DFT results

amorphous indium magnesium oxide (In:Mg = 5:1 in atomic ratio) with interstitial hydrogen, 145-atom sample no. 1 | r²SCAN (remark: a learned potential made the glass; the activation energy is too high, to judge by measurements on In-Ga-Zn oxides) | percolation threshold energy for long-range hopping above the most stable site, charge state +1: 1.39 eV
Nb (space group Im-3m), vanadium (V, which isn't a vacancy) on Nb's site next to a vacancy of Nb, in the lowest form on its migration path | r²SCAN (remark: the same calculation in PBEsol missed its lab check) | minimum principal component of the elastic dipole tensor (positive = expansive): -13.0 eV | middle principal value of the elastic dipole tensor P_ij (positive = expands the crystal): -13.0 eV | P_1 (elastic dipole principal values ordered P_1 ≥ P_2 ≥ P_3, positive for dilatation of the crystal): -11.5 eV
A-type lanthanum(III) oxide, Sn_La, net spin 0 μB at charge -1 and 1 μB at charge -2, in a metastable form at charge -1 | DD-r2SCAN (remark: one charge is never the lowest (negative U); the host itself traps this carrier about as well) | trap level E_t − E_v (-/2-): 5.47 eV | trap depth E_c − E_t (-/2-): 0.56 eV
O-vacancy defect in amorphous In2O3, 180-atom sample no. 2, Fermi level at the conduction band minimum, against ½O2 | HISS (remark: a learned potential made the glass; not checked against measurements) | lowest defect formation energy over all sites, charge state +2: 1.63 eV